Computed values

Calculations on orthorhombic Sc3CoAg2 in Cmmm with DFT (r2SCAN) yield a N(E) within ~0.4 eV of EF of 0.719 states/eV per atom. With MACE-MPA-0 (machine-learned potential), we obtain for rhombohedral GdInSe2 in R-3m a Hill shear modulus of 20.36 GPa, a Young's modulus E in the Hill approximation of 50.08 GPa, a c11 of 62.60 GPa, a c12 of 12.06 GPa, a c13 of 18.04 GPa and a c33 of 56.53 GPa. With r²SCAN-L, we obtain for monoclinic Mg4Zn3CdSe8 in C2 (uniaxial [001] strain of +3%) a calculated min. direct gap of 2.077 eV. With DFT (r2SCAN), we obtain for orthorhombic Au2CdGeSe2Te2 in Fmm2 an E_form of -0.18 eV per atom.